Calculated properties

formula & symmetry & case & functional & remark & result \\
\hline
cubic MnZnGa$_{4}$O$_{8}$ & F$\bar{4}$3m & - & r2SCAN & doubtful & hole effective mass (harmonic mean over directions) 3.557 m₀ \\
tetragonal Sr$_{2}$Mg$_{2}$SiGe & P4mm & Zn at the Mg position, 1 of 8 replaced & HSE06 & - & density of states within about 0.4 eV of the Fermi energy 0.069 states/eV per atom \\
chromium gallium carbide MAX phase & - & Re at the Cr position, 1 of 16 replaced & PBEsol+DMFT & - & max. long-lived d moment (PM state) 0.602 μB; maximum short-time (τ = 0) d-shell moment 2.044 μB \\
orthorhombic Ga$_{4}$Sb$_{3}$As & Amm2 & - & r2SCAN & - & ΔH$_{mix}$ relative to GaAs (P42/mnm) and GaSb (P42/mnm) 23.30 meV/atom \\
zinc-blende ZnSe & F$\bar{4}$3m & C at the Se position, 6.25% C-doped & r2SCAN & doubtful: the moment doesn't fit the electron count, so bands are partly filled on this k-mesh & net spin magnetisation per cell 0.889 μB; maximum spin magnetic moment on a single atom 0.288 μB \\
Rb2Ni3S4 & Fmmm & (110) surface, 5.0 Å film & r2SCAN & - & ionization potential (IP) 3.0 eV \\
rhombohedral Fr$_{3}$Cu$_{3}$Sb$_{2}$ & R$\bar{3}$m & - & HSE06 & - & elastic stiffness coefficient c$_{44}$ 6.87 GPa; Poisson's ratio (Voigt–Reuss–Hill average) 0.363; longitudinal acoustic velocity (polycrystalline average) 1.923 km s⁻¹; transverse sound velocity v$_{t}$ of the polycrystalline aggregate 0.893 km s⁻¹; Debye temperature from elastic constants 89.43 K \\
TaIrNiZn & I-4m2 & Pt substituting for Ir, 1 in 8 & r²SCAN+rVV10 & - & density of states within about 0.4 eV of the Fermi energy 0.569 states/eV per atom \\